With r2SCAN+rVV10, we obtain for TaSi3C2Ge2 (P3m1) a density of states within about 0.2 eV of the Fermi level of 0.342 states/eV per atom.
With PBEsol, we obtain for TaNBr (No. 65) (at 4 GPa) a density of states within about 0.2 eV of the Fermi level of 0.406 states/eV per atom.
Calculations on AlBP2 (No. 12) with SCAN yield a density of states within about 0.2 eV of the Fermi level of 0.239 states/eV per atom.
With PBE, we obtain for PdAuSn8 (No. 21) (+2.25% shear strain between [001] and [100]) (remark: doubtful) a density of states within about 0.2 eV of the Fermi level of 0.440 states/eV per atom and an energy relative to the unstrained cell of 0.894 meV/atom.
Calculations on Sr2TiTaO6 (No. 123) with PBEsol yield a density of states within about 0.2 eV of the Fermi level of 0.201 states/eV per atom.
With PBE, we obtain for MnZnO2 (No. 156) (+1.5% biaxial strain in the (0001) plane) a density of states within about 0.2 eV of the Fermi level of 0.099 states/eV per atom, a spin polarisation near the Fermi level of 78.46 % and a largest spin moment on one atom of 4.511 μB.
With PBE, we obtain for HfZr4C2N3 (Cm) (-2.4% biaxial strain in the (001) plane) a density of states within about 0.2 eV of the Fermi level of 0.243 states/eV per atom, an energy relative to the unstrained cell of 25.25 meV/atom and a mean in-plane stress, positive in tension of -14.10 GPa.
Calculations on CeB6 (Pm-3m) (+1% uniaxial strain along [111], other dimensions held) with PBE (remark: doubtful) yield a density of states within about 0.2 eV of the Fermi level of 0.769 states/eV per atom and a spin polarisation near the Fermi level of 69.55 %.
Calculations on a 2D sheet of TaMoS2Se2 with PBEsol yield a density of states within about 0.2 eV of the Fermi level of 0.514 states/eV per atom.
Calculations on a 2D sheet of TaAsCl with r2SCAN yield a density of states within about 0.2 eV of the Fermi level of 0.516 states/eV per atom.
Calculations on SrNiOTe (No. 63) with PBE (remark: doubtful: the average over energy may be far from the value at the Fermi level itself, and can even change the other way) yield a density of states within about 0.2 eV of the Fermi level of 0.343 states/eV per atom.
With SCAN, we obtain for alpha-Ta2C (at 10 GPa) a density of states within about 0.2 eV of the Fermi level of 0.222 states/eV per atom.
Calculations on BaCoCO2 (No. 123) with PBEsol yield a density of states within about 0.2 eV of the Fermi level of 0.719 states/eV per atom, a spin polarisation near the Fermi level of -48.97 % and a largest spin moment on one atom of 0.867 μB.
With r2SCAN, we obtain for NbO (Pm-3m) a density of states within about 0.2 eV of the Fermi level of 0.333 states/eV per atom, a shear modulus (Hill average) of 159.1 GPa, a Young's modulus (Hill average) of 396.5 GPa, an elastic constant C11 of 563.1 GPa, an elastic constant C12 of 108.4 GPa and an elastic constant C44 of 124.9 GPa.
With PBEsol, we obtain for orthorhombic PtSi a density of states within about 0.2 eV of the Fermi level of 0.223 states/eV per atom.
Calculations on V (Im-3m) with WC yield a density of states within about 0.2 eV of the Fermi level of 1.796 states/eV per atom and a mean Fermi velocity of 3.899 10⁵ m/s.